Task: estimate the DFT (PBEsol) result for La3YAl4O12 in Im-3m, #229 (at p = 12 GPa).
Answer: lattice constant a 7.369 Å, density 6.685 g/cm³, mean distance to the nearest neighbour 1.994 Å, shortest distance from O to its first shell of neighbours 1.842 Å, longest distance from O to its first shell of neighbours 1.842 Å and change in volume -4.990 %

Task: estimate the LDA (VWN) result for HgCl in I4/mmm.
Answer: hole mass (harmonic mean over directions) 1.191 m_e

Task: estimate the DFT (PBEsol) result for HfZrTiN3 in P3m1, #156 ((0001) in-plane biaxial strain of +1%, no out-of-plane cell relaxation).
Answer: density of states within about 0.2 eV of the Fermi level 0.348 states/eV per atom, energy relative to the unstrained cell 4.024 meV/atom and mean in-plane stress, positive in tension 6.067 GPa

Task: estimate the LAK result for LaTaCoAu in Amm2.
Answer: density of states within about 0.2 eV of the Fermi level 0.763 states/eV per atom and mean Fermi velocity 3.316 10⁵ m/s

Q: What does PBE+U give for Cd3ZnCrO6 in Cc?
A: The lattice constant a is 8.894 Å, the lattice constant b is 9.521 Å, the lattice constant c is 6.764 Å and the β of the conventional cell is 93.80 °.

Task: estimate the PBE+D3(BJ) result for CdSiN2 in P3m1, #156.
Answer: volume 12 Å³/atom

Q: What does DFT-LDA give for Sr2HfZrO6 in P21/c (+2.4% biaxial strain in the (001) plane, other dimensions held)?
A: The electron effective mass is 0.61 m_e.

Task: estimate the PET-OMAD-S (machine-learned potential) result for BiGaS3 in R3c, #161.
Answer: formation energy -0.4 eV/atom

Q: What does DFT (PBE) give for Hg5S4Se in R3m, #160?
A: The density is 7.239 g/cm³, the mean distance to the nearest neighbour is 2.607 Å, the lattice constant a is 4.279 Å, the lattice constant c is 52.51 Å and the mean distance from the Hg site to its 4 nearest neighbours is 2.623 Å.

Q: What does DFT (PBEsol) give for Pt3IrAl4 in R3, #146 (uniaxial strain ∥ [0001]: +1%)?
A: The lattice constant a is 6.860 Å, the lattice constant c is 8.460 Å, the density is 12.79 g/cm³, the mean distance to the nearest neighbour is 2.569 Å, the shortest distance from Pt to its first shell of neighbours is 2.574 Å and the longest distance from Pt to its first shell of neighbours is 3.027 Å.

Task: estimate the DFT (PBE) result for Ba2FeI6 in Fm-3m, #225.
Answer: theoretical band gap 0.0 eV

Q: What does rev-vdW-DF2 give for MgSn2GeO4 in Cm, #8?
A: The formation energy is -1.5 eV/atom.

Task: estimate the RPBE result for a freestanding sheet of MgGe2O3.
Answer: theoretical band gap 2.6 eV

Q: What does rev-vdW-DF2 give for GeSi4C4Sn in P3m1, #156 (-0.75% (0001) biaxial strain)?
A: The theoretical band gap is 0.0 eV.

Task: estimate the DFT-LDA result for LuInTa2O8 in P2, #3 ((001) in-plane biaxial strain of +3%, no out-of-plane cell relaxation).
Answer: theoretical smallest direct gap 3.548 eV

Task: estimate the rev-vdW-DF2 result for a freestanding sheet of Ga2TeSe (remark: doubtful).
Answer: electron affinity 4.5 eV